DFT results

Q: What does r2SCAN give for K₃DySi₂O₇ (space group P6₃/mcm, no. 193)?
A: The n(O 2p) per atom summed over filled states is 5.2 and the DOS-weighted average of E − E_VBM over occupied O 2p states is -2.12 eV.

Q: What does r2SCAN give for Zr₃Ag₂Zn (space group P4/mmm, no. 123)?
A: The n(Zr 4d) per atom summed over filled states is 3.3, the barycentre of the filled part of the Zr 4d band referenced to the Fermi energy is -1.73 eV, the n(Ag 4d) per atom summed over filled states is 9.7, the barycentre of the filled part of the Ag 4d band referenced to the Fermi energy is -5.37 eV, the n(Zn 3d) per atom summed over filled states is 9.9 and the barycentre of the filled part of the Zn 3d band referenced to the Fermi energy is -7.33 eV.

Task: estimate the r2SCAN result for Ca₃Ga₂ (space group Immm, no. 71).
Answer: n(Ga 4s) per atom summed over filled states 1.5, barycentre of the filled part of the Ga 4s band referenced to the Fermi energy -5.94 eV, n(Ga 4p) per atom summed over filled states 3.2 and barycentre of the filled part of the Ga 4p band referenced to the Fermi energy -1.43 eV

Q: What does r2SCAN give for EuCdP₂O₇ (space group P1̄, no. 2)?
A: The n(P 3p) per atom summed over filled states is 1.0, the barycentre of the filled part of the P 3p band referenced to the Fermi energy is -9.29 eV, the n(O 2p) per atom summed over filled states is 4.8 and the barycentre of the filled part of the O 2p band referenced to the Fermi energy is -7.15 eV.

Task: estimate the r2SCAN result for RhAg₂Zn₃ (space group Cmmm, no. 65).
Answer: n(Rh 4d) per atom summed over filled states 8.8, barycentre of the filled part of the Rh 4d band referenced to the Fermi energy -2.39 eV, n(Ag 4d) per atom summed over filled states 9.9, barycentre of the filled part of the Ag 4d band referenced to the Fermi energy -5.51 eV, n(Zn 3d) per atom summed over filled states 10 and barycentre of the filled part of the Zn 3d band referenced to the Fermi energy -7.66 eV

Q: What does r2SCAN give for Mg₈Pd₂In (space group C2/m, no. 12)?
A: The n(Pd 4d) per atom summed over filled states is 9.7, the barycentre of the filled part of the Pd 4d band referenced to the Fermi energy is -3.33 eV, the n(In 5s) per atom summed over filled states is 1.7, the barycentre of the filled part of the In 5s band referenced to the Fermi energy is -5.78 eV, the n(In 5p) per atom summed over filled states is 3.8 and the barycentre of the filled part of the In 5p band referenced to the Fermi energy is -2.43 eV.

Task: estimate the r2SCAN result for Pd₃Te₄ (space group C2/m, no. 12).
Answer: n(Pd 4d) per atom summed over filled states 9.2, barycentre of the filled part of the Pd 4d band referenced to the Fermi energy -3.50 eV, n(Te 5s) per atom summed over filled states 1.9, barycentre of the filled part of the Te 5s band referenced to the Fermi energy -11.82 eV, n(Te 5p) per atom summed over filled states 4.1 and barycentre of the filled part of the Te 5p band referenced to the Fermi energy -3.65 eV

Q: What does r2SCAN+U give for AcMn₃Cr₄O₁₂ (space group Im3̄, no. 204)?
A: The n(Ac 5f) per atom summed over filled states is 0.5, the DOS-weighted average of E − E_VBM over occupied Ac 5f states is -3.54 eV, the n(O 2p) per atom summed over filled states is 5.0 and the DOS-weighted average of E − E_VBM over occupied O 2p states is -3.49 eV.

Task: estimate the r2SCAN result for Hf4RuRh3 (space group I4/mmm).
Answer: n(Hf 5d) per atom summed over filled states 2.8, barycentre of the filled part of the Hf 5d band referenced to the Fermi energy -3.32 eV, n(Ru 4d) per atom summed over filled states 7.4, barycentre of the filled part of the Ru 4d band referenced to the Fermi energy -3.03 eV, n(Rh 4d) per atom summed over filled states 8.3 and barycentre of the filled part of the Rh 4d band referenced to the Fermi energy -3.49 eV

Q: What does r2SCAN give for BaZn₂Ga₆ (space group P4/mmm, no. 123)?
A: The n(Ga 4p) per atom summed over filled states is 2.2 and the barycentre of the filled part of the Ga 4p band referenced to the Fermi energy is -3.84 eV.

Q: What does r2SCAN give for Ca₂Pt₄InSb₃ (space group P4̄m2, no. 115)?
A: The n(Pt 5d) per atom summed over filled states is 9.2, the barycentre of the filled part of the Pt 5d band referenced to the Fermi energy is -3.62 eV, the n(In 5s) per atom summed over filled states is 1.3, the barycentre of the filled part of the In 5s band referenced to the Fermi energy is -6.11 eV, the n(In 5p) per atom summed over filled states is 2.3 and the barycentre of the filled part of the In 5p band referenced to the Fermi energy is -3.63 eV.

Q: What does r2SCAN give for Ag₃AuIn₂ (space group Cmmm, no. 65)?
A: The n(In 5p) per atom summed over filled states is 2.4 and the barycentre of the filled part of the In 5p band referenced to the Fermi energy is -3.67 eV.

Q: What does r2SCAN give for CaLa2Cu2Zn2Si4 (space group Immm)?
A: The n(Zn 3d) per atom summed over filled states is 9.9, the barycentre of the filled part of the Zn 3d band referenced to the Fermi energy is -7.93 eV, the n(Si 3p) per atom summed over filled states is 3.5 and the barycentre of the filled part of the Si 3p band referenced to the Fermi energy is -2.78 eV.

Q: What does r2SCAN+rVV10 give for C₈H₁₂CdCl₂N₆O₆ (space group P1̄, no. 2)?
A: The n(N 2p) per atom summed over filled states is 3.3, the DOS-weighted average of E − E_VBM over occupied N 2p states is -5.35 eV, the n(H 1s) per atom summed over filled states is 0.5, the DOS-weighted average of E − E_VBM over occupied H 1s states is -6.44 eV, the n(Cl 3p) per atom summed over filled states is 5.7 and the DOS-weighted average of E − E_VBM over occupied Cl 3p states is -1.45 eV.

Task: estimate the r2SCAN result for Ta6Ni16Si7 (space group Fm-3m).
Answer: n(Ta 5d) per atom summed over filled states 4.0, barycentre of the filled part of the Ta 5d band referenced to the Fermi energy -3.13 eV, n(Ni 3d) per atom summed over filled states 8.9, barycentre of the filled part of the Ni 3d band referenced to the Fermi energy -2.66 eV, n(Si 3p) per atom summed over filled states 3.2 and barycentre of the filled part of the Si 3p band referenced to the Fermi energy -4.93 eV

Task: estimate the r2SCAN result for La2RhIrGe2 (space group Pmc21).
Answer: n(Ir 5d) per atom summed over filled states 8.0, barycentre of the filled part of the Ir 5d band referenced to the Fermi energy -2.66 eV, n(Ge 4s) per atom summed over filled states 1.4, barycentre of the filled part of the Ge 4s band referenced to the Fermi energy -8.90 eV, n(Ge 4p) per atom summed over filled states 2.7 and barycentre of the filled part of the Ge 4p band referenced to the Fermi energy -3.02 eV

Q: What does r2SCAN give for Tm₅NiPb₃ (space group P6₃/mcm, no. 193)?
A: The n(Tm 5d) per atom summed over filled states is 2.0, the barycentre of the filled part of the Tm 5d band referenced to the Fermi energy is -2.13 eV, the n(Ni 3d) per atom summed over filled states is 8.9, the barycentre of the filled part of the Ni 3d band referenced to the Fermi energy is -2.16 eV, the n(Pb 6s) per atom summed over filled states is 1.5 and the barycentre of the filled part of the Pb 6s band referenced to the Fermi energy is -9.10 eV.

Q: What does r2SCAN give for Cu₄Ga₃ (space group R3̄, no. 148)?
A: The n(Cu 3d) per atom summed over filled states is 9.7, the barycentre of the filled part of the Cu 3d band referenced to the Fermi energy is -3.98 eV, the n(Ga 4s) per atom summed over filled states is 1.2, the barycentre of the filled part of the Ga 4s band referenced to the Fermi energy is -7.34 eV, the n(Ga 4p) per atom summed over filled states is 2.6 and the barycentre of the filled part of the Ga 4p band referenced to the Fermi energy is -4.59 eV.

Task: estimate the r2SCAN+U result for MnHf(AsO₄)₂ (space group I4̄m2, no. 119).
Answer: n(As 4p) per atom summed over filled states 1.2, DOS-weighted average of E − E_VBM over occupied As 4p states -6.04 eV, n(O 2p) per atom summed over filled states 5.0 and DOS-weighted average of E − E_VBM over occupied O 2p states -3.73 eV

Q: What does r2SCAN give for LuNi4Au (space group F-43m)?
A: The n(Au 5d) per atom summed over filled states is 9.6 and the barycentre of the filled part of the Au 5d band referenced to the Fermi energy is -4.79 eV.

Q: What does r2SCAN give for Ca₃B₂N₄ (space group C2/m, no. 12)?
A: The n(B 2p) per atom summed over filled states is 1.5, the DOS-weighted average of E − E_VBM over occupied B 2p states is -3.13 eV, the n(N 2p) per atom summed over filled states is 4.5 and the DOS-weighted average of E − E_VBM over occupied N 2p states is -2.39 eV.

Q: What does r2SCAN+rVV10 give for Sr₄PdAu (space group C2/c, no. 15)?
A: The n(Pd 4d) per atom summed over filled states is 9.8, the barycentre of the filled part of the Pd 4d band referenced to the Fermi energy is -2.90 eV, the n(Au 5d) per atom summed over filled states is 9.9 and the barycentre of the filled part of the Au 5d band referenced to the Fermi energy is -4.93 eV.

Q: What does r2SCAN+rVV10 give for NaNb₂PS₁₀ (space group C2/c, no. 15)?
A: The n(Nb 4d) per atom summed over filled states is 4.0, the n(P 3p) per atom summed over filled states is 2.8, the n(S 3p) per atom summed over filled states is 4.4 and the DOS-weighted average of E − E_VBM over occupied S 3p states is -3.59 eV.

Task: estimate the r2SCAN result for AgInTiS3 (space group Cmcm).
Answer: n(Ag 4d) per atom summed over filled states 9.8, DOS-weighted average of E − E_VBM over occupied Ag 4d states -4.28 eV, n(In 5s) per atom summed over filled states 1.3, DOS-weighted average of E − E_VBM over occupied In 5s states -4.60 eV, n(In 5p) per atom summed over filled states 1.6 and n(Ti 3d) per atom summed over filled states 2.6